Compound	Space group	System	Functional	Remark	Formation enthalpy [eV]
Ga2AlN3	P-4m2, #115	neutral Ga monovacancy (site 2 of 3), pure-element reservoirs, 48-atom supercell	r²SCAN	-	7.80
beta-LiPb	-	neutral antisite Pb on the Li sublattice, supercell of 32 atoms, under lead-rich conditions	vdW-DF	-	0.55
HfZnGa2	P4/mmm, #123	neutral Ga monovacancy, pure-element reservoirs, 32-atom supercell	PET-OMAD-S (machine-learned potential)	-	1.15
In5AlAs5Sb	P3m1, #156	neutral native In interstitial, pure-element reservoirs, 36-atom supercell	OFR2	doubtful: it includes the strain energy of another functional's geometry	2.04
SrMgCu2Si2	P-3m1	neutral Cu-on-Mg antisite, 24-atom cell, from the pure elements	HSE	doubtful: it includes the strain energy of another functional's geometry	0.72
Ba2PdSe	R-3m, #166	neutral Pd monovacancy, pure-element reservoirs, 28-atom supercell	r²SCAN	-	0.59
HgGa2Se2Te2	C2	neutral Se vacancy, 35-atom cell, from the pure elements	PET-OMAD-S (machine-learned potential)	-	2.02
Zr7C2N5	C2/m	neutral Zr vacancy (site 3 of 4), 42-atom cell, from the pure elements	r²SCAN	-	5.72